First-principles data

Within DFT (PBEsol), arsenic-site germanium (Ge_As) in ThCr2Si2-type BaRu2As2 (substituted fraction x = 1/10) is found to have a D(E) averaged from about 0.4 eV below to about 0.4 eV above E_F of 0.416 states/eV per atom.